Simulation summary

[r2SCAN+rVV10] NbPt2Se3Te3 (Cm): DOS within ~0.2 eV of E_F = 0.557 states/eV per atom